DFT results

GFN1-xTB (tight binding) gives SiSn [C2/c, no. 15] (under biaxial strain of +1% in the (001) plane) a lowest optical-branch frequency at the BZ center (negative for an imaginary mode) of 23.08 cm^-1.
revPBE predicts that TiTaC₂ [P4/mmm, no. 123] has a lowest optical-branch frequency at the BZ center (negative for an imaginary mode) of 233.9 cm^-1.
DFT-PBE predicts that SiGe3N4O2 [P1] has a lowest optical-branch frequency at the BZ center (negative for an imaginary mode) of 147.1 cm^-1.
DFT-PBE gives Sc₂InN₃ [Immm, no. 71] (under 4 GPa) a lowest optical-branch frequency at the BZ center (negative for an imaginary mode) of 136.1 cm^-1, an average high-frequency dielectric constant of 9.447 and a mean long-wavelength refractive index of 3.074.